Simulation summary

| Formula | Symmetry | Theory | Distance to the next valence band [eV] |
|---|---|---|---|
| SnRbI2Br | #11 | r2SCAN+rVV10 | 0.10 |
| Zr3Na4S8 | #166 | r2SCAN | 0.00 |
| AcBeAlO4 | I-4 | r2SCAN | 0.00 |
| Zn3TmP3 | #194 | r2SCAN | 0.00 |
| AgAsS2 | #9 | r2SCAN | 0.09 |
| ReCs5O6 | #12 | r2SCAN | 0.01 |
| LiNaGe2F6 | #15 | r2SCAN | 0.00 |
| Co2CaO4 | #62 | r2SCAN+U | 0.00 |
| Mo2KSbO8 | #2 | r2SCAN | 0.57 |
| weberite-type TaLa3O7 | - | r2SCAN | 0.03 |
| ZnCd2MgTe4 | #82 | r2SCAN+rVV10 | 0.00 |
| LiBe2AlSe4 | I-42m | r2SCAN | 0.00 |
| CdKRbF4 | #107 | r2SCAN | 0.07 |
| K2BiF5 (potassium pentafluorobismuthate(III)) | #62 | r2SCAN | 0.00 |
| Cd2HgS3 | #9 | r2SCAN+rVV10 | 0.00 |
| Sc2Cu2Ba3O5S2 | #139 | r2SCAN | 0.00 |
| Ca3TeS2 | #71 | r2SCAN+rVV10 | 0.38 |
| CaTl2CsCl5 | #71 | r2SCAN+rVV10 | 0.56 |
| Rb2NaInI4 | P2/m | r2SCAN+rVV10 | 1.23 |
| Hg2BaO2Cl2 | #127 | r2SCAN | 0.00 |
| AuOCl (gold oxychloride) | #148 | r2SCAN | 0.00 |
| Rb2LiCuCl4 | Fddd | r2SCAN+rVV10 | 0.00 |
| AuLaO3 | #57 | r2SCAN | 0.01 |
| Ba5V3O12Cl (barium chlorovanadate) | #176 | r2SCAN | 0.00 |
| SnAt2 | #186 | r2SCAN+rVV10 | 0.75 |
| ScCs3Sb2 | #72 | r2SCAN+rVV10 | 0.36 |
| SbCl5 (antimony pentachloride) | #194 | r2SCAN+rVV10 | 0.00 |
| In2PoS4 | I4/m | r2SCAN+rVV10 | 0.76 |
| K2RbCs3As2 | #156 | r2SCAN+rVV10 | 0.07 |
| Cs4PoO4 | #2 | r2SCAN+rVV10 | 0.01 |
| ZrHgI2 | #160 | r2SCAN+rVV10 | 1.78 |
| C14H10FN3O | #2 | r2SCAN+rVV10 | 0.00 |